First-principles data

CsTc3Se4Br2 (P21/c)
functional: HSE
theoretical smallest valence-to-conduction band separation at the same k-point: 1.78 eV
theoretical band gap including spin-orbit coupling: 1.53 eV

orthorhombic SrPd2Al5 (No. 71)
functional: r²SCAN
bare plasma frequency ω_pl: 4.98 eV
root mean square (RMS) electron velocity on the Fermi surface: 7.83 ×10⁵ m/s
ρ_0 × λ: 16.6 ×10⁻¹⁶ Ω m²
min. plasma freq.: 4.44 eV
maximum Drude plasma frequency: 5.57 eV
figure of merit ρλ along the optimal transport axis: 14.1 ×10⁻¹⁶ Ω m²

tetragonal ScNbPd14 (No. 123)
functional: r²SCAN
number of 3d electrons per scandium atom in filled states: 1.7
E_F-referenced center of mass of the occupied Sc 3d partial DOS: -2.77 eV
number of 4d electrons per niobium atom in filled states: 3.8
E_F-referenced center of mass of the occupied Nb 4d partial DOS: -3.27 eV
number of 4d electrons per palladium atom in filled states: 9.3
E_F-referenced center of mass of the occupied Pd 4d partial DOS: -2.70 eV

orthorhombic Ba2Pa(SH)S4 (No. 36)
functional: r²SCAN+rVV10
average atomic basin volume of barium from Bader analysis: 25.9 Å3
average atomic basin volume of protactinium from Bader analysis: 19.3 Å3
average atomic basin volume of hydrogen from Bader analysis: 5.3 Å3
average atomic basin volume of sulfur from Bader analysis: 30.4 Å3

tetragonal MnFeAl2 (No. 123)
functional: r²SCAN
K_0: 120 GPa

tetragonal La2ScAu3Ge4 (No. 115)
functional: r²SCAN
spectral position of the reflectivity minimum: 670 nm
reflectance at the dip minimum: 49 %

monoclinic Ag6Au5Zn (No. 12)
functional: r²SCAN
DOS at the Fermi level: 0.28 per eV per atom

tetragonal La2PdO4 (No. 130)
functional: r²SCAN
energy above the convex hull: 38 meV/atom
E_coh per atom: 6.16 eV per atom
theoretical density: 6.60 g/cm3
measured: La2PdO4 (I4/mmm): density = 7.177 g/cm³ (powder, X-ray)